DFT results

formula & case & method & remark & log10 of the rate constant of the forward reaction in s⁻¹ at 200 °C & log10 of the rate constant of the forward reaction in s⁻¹ at 300 °C & log10 of the rate constant of the forward reaction in s⁻¹ at 400 °C \\
\hline
reaction Ru(PhEt)(chd)* → Ru(PhEt)* + chd* on Ru(10-11) & PhEt: ethylbenzene, chd: 1,3-cyclohexadiene & harmonic transition-state theory on r2SCAN+rVV10//rev-vdW-DF2 & the same calculation in rev-vdW-DF2 missed its lab check on barriers; an adsorbed state has a lower form, perhaps behind a barrier; only an estimate, as no saddle converged & -8.2 & -4.3 & -1.6 \\